{"formula": "LaFe₂Si₂", "sg": "I4/mmm, tetragonal", "xc": "DFT-PBEsol", "remark": "without LO-TO splitting", "top optical phonon [cm⁻¹]": 426}
{"formula": "Li₂HfZn₃", "sg": "P4/mmm, tetragonal", "xc": "PET-OMAD-S (machine-learned potential)", "remark": "without LO-TO splitting", "top optical phonon [cm⁻¹]": 376}
{"formula": "KAg2PSe4", "sg": "I-42m", "xc": "PET-OMat-S+D3(BJ) (machine-learned potential)", "remark": "without LO-TO splitting", "top optical phonon [cm⁻¹]": 399}
{"formula": "Ga₃AlP₃Sb", "sg": "Amm2, orthorhombic", "xc": "DFT (r2SCAN)", "remark": "without LO-TO splitting", "top optical phonon [cm⁻¹]": 447}